Simulation summary

[a fit to the RPA's screening (on r²SCAN's bands)] YScO2(O2) [Cm]: reciprocal screening length = 1.47 Å⁻¹
[DFT (r2SCAN)] CaLu2O4 (calcium lutetium oxide) [Pnma], (001) surface plane: surface energy = 1.09 J/m²
[DFT (r2SCAN)] intermetallic Mn5Ni8Sn3 [R-3m]: average volume per atom = 13.4 Å³ per atom
[r²SCAN+rVV10] Ca3UAs4 (calcium uranium arsenide) [I4/mmm]: density = 5.43 g/cm³, energy above the convex hull of competing phases = 107 meV/atom, cohesive energy per atom = 4.31 eV per atom
[DFT (r2SCAN)] Sc5Te2 (scandium telluride) [Cmcm]: heat of formation = -0.75 eV per atom
[r²SCAN+rVV10] AgGa(SO4)2 [C2/m]: B_0 = 64 GPa
[r²SCAN+U+rVV10] ScV2O6 (scandium vanadium oxide) [Cm]: density = 3.49 g/cm³, energy above the convex hull of competing phases = 78 meV/atom
[DFT (r2SCAN)] ScNiGa5 [P4/mmm]: magnetization M = 0.00 μ_B/atom
[DFT (r2SCAN)] Cs2Li2GeO4 [P-1]: magnetization M = 0.00 μ_B/atom
[DFT (r2SCAN)] Sc2HfN3 [P-3m1], (10-12) surface: surface energy = 1.52 J/m²
[hybrid DFT (HSE06)] ZnAl4As4Se [R3m]: calculated E_g^dir = 2.48 eV
[DFT (r2SCAN)] intermetallic Ti3Co5 [Cmmm]: density = 7.23 g/cm³, energy above the convex hull of competing phases = 28 meV/atom, cohesive energy per atom = 4.99 eV per atom, density of states at the Fermi level = 0.45 per eV per atom
[DFT (r2SCAN)] Pr4Mg5Ge6 (praseodymium magnesium germanide) [Cmc21], (130) surface plane: WF = 3.02 eV
[r²SCAN+rVV10] intermetallic NdPtAl3 [I4mm], (100) surface plane: WF = 4.20 eV
[r²SCAN+U] CaFeO2 (calcium iron oxide) [P-421m]: density = 4.15 g/cm³, energy above the convex hull of competing phases = 35 meV/atom
[DFT (r2SCAN)] orthorhombic SrTcO3: calculated bandgap = 1.42 eV